DFT-HSE06 predicts that O4SiSr2 [I4/mmm, #139] has a calculated E_g^dir of 6.240 eV.
DFT-HSE06 gives La3SnO [Imm2] a calculated band gap of 0.00 eV.